Calculated properties

Compound; Symmetry; System; Theory; Remark; Result
the reaction SiCl4* → SiCl3* + Cl* on Si-terminated PtSi(011) (axes b < a < c) precovered with 3.8 CH2CHCH2 per nm²; -; 1.58 nm² cell; harmonic transition-state theory on RPBE//rev-vdW-DF2; "the barrier may be too high, as the path starts above the reactants' lowest state; the barrier may be too low, as DFT didn't follow the whole path; may be too fast, as any rise to the separated fragments isn't counted; the reactant is unbound in this method, so this means little"; "200 °C forward rate constant, log10(k/s⁻¹) 4.7; 300 °C forward rate constant, log10(k/s⁻¹) 6.2; 400 °C forward rate constant, log10(k/s⁻¹) 7.3"
TaN; P-62m, No. 189; point defect Pᵢ, most stable configuration, P chemical potential from PH₃ (reactant) and H₂ (product); RPBE on rescaled r2SCAN geometries; "not checked against measurements; the small cell strains the interstitial, raising its energy"; "energy of solution ΔE_sol (ZPE not included) 4.64 eV; energy of solution corrected for zero-point vibrations using r2SCAN frequencies 4.51 eV"
Cl diffusion along the coincidence interface of Cu(111) with N-terminated wurtzite AlN(000-1); -; 13:9 surface unit cells, twist angle 13.9°, in-plane strain in AlN of -2.2% and -2.2%; r2SCAN; "this method missed its lab check; an idealized interface; the cell's two interfaces act on each other across the thin layer"; energy of the segregated solute minus that at its most stable site in bulk Cu -1.58 eV
baddeleyite (ZrO₂); -; Y_Zr-Hᵢ associate, charge +1, spin 1/2, about C1 symmetry, nucleus: O with 2 Zr at 2.03 to 2.10 Å and 1 Y at 2.16 Å, 2.74 Å from the atom with the most spin; r2SCAN on HSE06 geometries; a lower, rearranged state exists; local spin population from Voronoi analysis 0.016 electrons